## VSnS2Se2, sheet
HSE results
computed band gap: 0.00 eV